DFT results

Nb in place of one Ta atom 4.2 Å below the Si-terminated TaSi2(10-12) surface was studied in rev-vdW-DF2, where its perpendicular height of niobium measured from the outermost atoms of the clean surface equals -4.16 Å, its off-center displacement of Nb equals 0.00 Å, its Nb–Si nearest-neighbour distance equals 2.61 Å, its Nb–Ta nearest-neighbour distance equals 3.19 Å, its Bader charge on Nb equals 0.78 e and its maximal displacement magnitude among host atoms equals 0.01 Å. one Nb-for-Si substitution 2.7 Å deep in IrSi(011) with Si termination (axes chosen so that b < a < c) was studied in rev-vdW-DF2 (remark: a whole plane shifted sideways, so it may depend on the slab's size), where its perpendicular height of niobium measured from the outermost atoms of the clean surface equals -2.36 Å, its off-center displacement of Nb equals 0.31 Å, its Nb–Ir nearest-neighbour distance equals 2.45 Å, its Nb–Si nearest-neighbour distance equals 2.93 Å, its Bader charge on Nb equals 1.51 e and its maximal displacement magnitude among host atoms equals 0.52 Å.